hexagonal MoSeTe (space group P6₃mc), 2D slab, 1 monolayer
functional: DFT-LDA
theoretical smallest direct gap: 1.453 eV

chalcopyrite ZnGeP₂ (space group I-42d)
functional: DFT (PBEsol)
theoretical smallest direct gap: 1.245 eV
experimental value: smallest direct gap = 2.34 eV (300 K, reflectance spectra)